{"compound": "MgAlB4(100) slab", "space_group": "Immm", "system": "6.1 Å thick film", "method": "LDA", "electron work function [eV]": 4.88}
{"compound": "PtPd3Ge2Si2", "space_group": "Pm", "system": "Pb substituting for Ge (site 1 of 2), 25% Pb", "method": "PBEsol", "D(E) averaged from about 0.4 eV below to about 0.4 eV above EF [states/eV per atom]": 0.271}
{"compound": "TiNb2MoSi8", "space_group": "C222", "system": "Ga on the Si site (Ga(Si)) (next to 1 Mo, 3 Nb, 9 Si and 1 Ti), 1 out of 16", "method": "r²SCAN", "D(E) averaged from about 0.4 eV below to about 0.4 eV above EF [states/eV per atom]": 0.349}
{"compound": "α-ThSi2-type lanthanum disilicide", "space_group": "I4_1/amd", "system": "neutral Si monovacancy (V(Si)), 30-atom supercell", "method": "PBE", "D(E) averaged from about 0.4 eV below to about 0.4 eV above EF [states/eV per atom]": 0.404}
{"compound": "LaTiAl4", "space_group": "P6/mmm", "system": "(11-20) surface, 4.5 Å film", "method": "r²SCAN", "electron work function [eV]": 4.23}
{"compound": "IrPdGe", "space_group": "P4/nmm", "method": "PBEsol", "mean atomic volume [Å3/atom]": 15.4}
{"compound": "TiRuSi(001) slab", "space_group": "Pnma", "system": "14.5 Å thick film", "method": "PET-OMAD-S (machine-learned potential)", "surface energy γ [J m-2]": 2.40}
{"compound": "Sr3CrN3", "space_group": "P63/m", "system": "(0001) surface, 13.1 Å film", "method": "PBE", "remark": "doubtful", "surface energy γ [J m-2]": 0.62}